S segregated at the Σ9 (221)[1-10] symmetric tilt grain boundary in bcc Mo, most open Mo substitutional site, solute coverage 1/0.89 nm⁻² / r2SCAN (remark: this method missed its lab check; the solute relaxes over 1 Å off that site) / segregation energy relative to a substitutional site in bulk Mo (negative = favorable segregation): -1.44 eV